Calculated properties

| Compound | Space group | System | Method | Remark | Result |
|---|---|---|---|---|---|
| wadsleyite (Mg2SiO4) | Imma | Si vacancy | r2SCAN with HSE06 band edges | further charges may be stable | photoluminescence linewidth at room temperature for recombination of a conduction-band electron with the defect in charge state -3 0.78 eV |
| ZrSiO4 (zirconium orthosilicate) | #141 | vacancy-H pair (V(Si)–H(i)) | r2SCAN | the host may rearrange around v_Si–H_i(+1); v_Si(0) can rearrange into a lower defect; the host may rearrange around v_Si(0); v_Si can rearrange into a lower defect | E_bind (> 0 is attractive) for V(Si)^{×} + H(i)^{•} → (V(Si)–H(i))^{•} 2.14 eV |
| Ni3VTe2Se2 | Cmm2 | (001) surface, ending in 2 Se over 2 Ni | r2SCAN | - | vacuum work function 5.29 eV |
| SnAg2TeS2 | #44 | - | r2SCAN+rVV10 with HSE06 band edges | - | p-type doping limit above the VBM -0.19 eV |
| Cd3ZnTe4 | P-43m | Te migration by the interstitial mechanism, path: the easiest that leads in all three directions | r2SCAN+rVV10 on a learned potential's paths | - | migration barrier Em for 3D percolation 0.34 eV |
| V3RbO8(010) slab | #11 | VO termination above O | r2SCAN | - | surface energy 0.41 J/m² |
| ZnBa2F6(110) slab | #64 | F termination above Ba | r2SCAN | - | bulk CBM minus lowest unoccupied surface-state energy 0.22 eV; tensile surface stress τ averaged over in-plane directions 0.1 N/m |
| Y0.5Ca0.5VO3 | #62 | random solid solution | r2SCAN+U | - | average nearest-neighbor distance d(Ca–O) 2.49 Å; average nearest-neighbor distance d(Y–O) 2.42 Å |